{"compound": "H2Se adsorbed on bare Rh(111)", "system": "coverage 1.01 per nm², intact", "method": "vdW-DF2", "remark": "at best metastable, as a reacted form is lower in r2SCAN+rVV10", "shortest bond length between an Se atom of the adsorbate and an Rh atom of the surface [Å]": 2.54}